Simulation summary

1. gaseous SiH2(NEt2)2, name: bis(diethylamino)silane (BDEAS): binary-encounter-Bethe (BEB) theory on G0W0 levels//ωB97X-D3(BJ) (remark: this method missed its lab check) peak electron-impact TICS 32.8 Å²
2. half-reaction [WO2Cl(OH)2(H2O)]⁻(aq) + e⁻ ⇌ [WOCl(OH)4]²⁻(aq): ωB97M-V/C-PCM//B3LYP-D4 with no outer waters and a literature proton hydration energy (remark: the same calculation in ωB97M-V/SMD missed its lab check) standard-state reduction potential referenced to SHE -1.26 V
3. NbAl3 [I4/mmm], Sn migration by the vacancy mechanism, on Al's site, paired with a vacancy of Al: RPBE on r2SCAN geometries (remark: not checked against measurements; activation energies built on it missed their lab check) barrier to migration parallel to the (001) plane 0.97 eV, Em (3D), upper bound 1.60 eV, highest transition-state energy among the impurity hops, referenced to the ground-state impurity–vacancy complex 0.82 eV
4. diamond-cubic Ge, Zn_{i} center, at the measured lattice, charge +1, spin 1/2, about Td symmetry, nucleus: Ge with 4 Ge at 2.45 Å, 7.36 Å from the atom with the most spin, mean of 4 alike: PBEsol on HSE06 geometries (remark: probably depends on the cell's size) site spin magnetisation (Voronoi-cell integration) 0.002 electrons
5. a-InZnO (In:Zn = 2:1), In atom (bonded to 5 O; 3.47 Å from the defect) at an O vacancy holding one H (charge +1; as H on metal; the missing O was bonded to 3 In; nearest metals In at 2.0 Å, In at 2.3 Å, In at 3.4 Å, In at 3.6 Å and In at 3.8 Å): r2SCAN (remark: such values missed their lab check, which had only other elements; a learned potential made the glass) QCC C_Q for In-115 -204 MHz, quadrupole asymmetry parameter η 0.80
6. the reaction Cu(acac)2(g) → Cu(s) + 15/8 CH3CCH(g) + 2 CH2CO(g) + 3/8 CO2(g) + 5/4 H2O(g), acac: acetylacetonate: ωB97M-V with measured sublimation enthalpies (remark: this method missed its lab check) ΔH(298 K) of reaction 5.22 eV
7. IrO2 [P42/mnm], iodine trapped by the oxygen vacancy, 4 Ir and 6 O around the I atom, energy to form the vacancy counted, I2 gas as the I source, removed O placed in a pure O reservoir: r2SCAN+rVV10 on rescaled r2SCAN geometries (remark: not checked against measurements) E_sol (no ZPE) 7.37 eV, energy of dissolution (r2SCAN ZPVE included) 7.41 eV
8. Sc2O3 (bixbyite), (111) surface, no adsorbates, reaction Sc(hfac)* + Hhfac(g) → Sc(hfac)2* + H* (on O) at a top Sc atom (originally bonded to 5 O), lateral cell area of 1.67 nm²: ωB97M-V//r2SCAN+rVV10 (remark: not checked against measurements; a state may be metastable) ΔE_uptake of the ligand -2.17 eV